Computed values

| Formula | Space group | System | Functional | Remark | S at carrier concentration 1e+18 cm⁻³ and T = 600 K [μV/K] | S at carrier concentration 1e+19 cm⁻³ and T = 600 K [μV/K] | S at carrier concentration 1e+20 cm⁻³ and T = 600 K [μV/K] | S at carrier concentration 1e+21 cm⁻³ and T = 600 K [μV/K] |
|---|---|---|---|---|---|---|---|---|
| BaBiNbO₆ | P3̄1c, no. 163 | holes | HSE06 + spin-orbit coupling | The holes are so heavy that they may hop rather than move in bands, which the calculation assumes | 883 | 685 | 487 | 291 |